sodium tetrachlorocobaltate (space group Pnma) | r2SCAN+U | mass density: 2.33 g cm⁻³ | formation energy with respect to competing phases: 6 meV per atom
Bi$_{2}$MnO$_{4}$ (space group P2$_{1}$) | r2SCAN+rVV10 | volume per atom: 16.8 Å³ per atom
HfOs$_{2}$ (space group P6$_{3}$/mmc) | DFT (r2SCAN) | Fermi-level density of states normalized to its average on the fuller side: 1.01 | avg. density of states g(E) (fuller side): 0.83 per eV per atom
BaZrB$_{2}$O$_{6}$ (space group P2$_{1}$) | DFT (r2SCAN) | mass density: 5.15 g cm⁻³ | formation energy with respect to competing phases: 86 meV per atom | cohesive energy per atom: 6.81 eV/atom
CrS2 (space group P2/c) | DFT-PBE | net magnetic moment μ: 0.00 μB/atom
CaCdB$_{2}$O$_{5}$ (space group Pc) | DD-RSH-CAM with spin-orbit coupling | offset of the lowest direct gap above the band gap calculated with DD-RSH-CAM: 0.00 eV
Rb$_{2}$LiCoF$_{6}$ (space group Fm-3m) | hybrid DFT (HSE06) | calculated bandgap: 4.14 eV
Y$_{3}$Al$_{3}$Si$_{2}$B (space group P-62m) | DFT (r2SCAN) | volume per atom: 18.4 Å³ per atom